[HSE06] AlGa2PSe3 (#8): computed minimum direct band gap = 1.65 eV, computed energy gap including spin-orbit interaction = 1.58 eV
[HSE06] Mg4TeSe2S (#121): computed minimum direct band gap = 3.37 eV, computed energy gap including spin-orbit interaction = 3.24 eV